DFT results

Task: estimate the one-shot HSE06 on r2SCAN+rVV10 orbitals and geometries result for an M-phase (P21/c) Hf0.5Zr0.5O2 (100) film with 6 layers of metal ions and vacuum on both sides (interleaved Hf and Zr planes, top and bottom surfaces each with 2 H2O adsorbed per 27 Å² cell) (remark: not checked against measurements; sensitive to the arrangement of H; the k-mesh can miss a band edge).
Answer: ionisation energy I (mean of top and bottom faces) 7.52 eV, mean electron affinity of the two faces 1.93 eV and computed energy gap (counting any surface states) 5.59 eV

Task: estimate the HSE06 on r2SCAN+rVV10 geometries result for a substrate-free ZrO2 film 6 cation layers thick, cut parallel to the (110) plane of the tetragonal P42/nmc crystal (indices w.r.t. 3.6×3.6×5.2 Å cell, O swapped for 2 F on both sides, 2× per side per 26 Å²) (remark: not checked against measurements; it may have no barrier to the lower form; only metastable; the k-mesh can miss a band edge).
Answer: depth of the valence band maximum below the higher of the two surface vacuum levels 8.85 eV, ionisation energy on the lower-vacuum-level side 8.73 eV, EA (higher-vacuum-level surface) 3.09 eV, electron affinity E_ea of the termination with the lower vacuum energy 2.97 eV and computed energy gap (counting any surface states) 5.76 eV

Task: estimate the r2SCAN+rVV10 result for a free-standing (001) slab of polar orthorhombic (Pca21) HfO2 with 6 cation layers (4 adsorbed H2O per face in a 26 Å² cell, negative face given 1 H⁺ taken from the positive face, polar direction c) (remark: the same calculation in HSE06 missed its lab check; some molecules are loosely bound and turn easily; sensitive to the arrangement of H; the k-mesh can miss a band edge).
Answer: bulk-referenced IP on the positive side of the polarization 6.62 eV and ionization energy from the bulk VBM at the negative polar surface 6.67 eV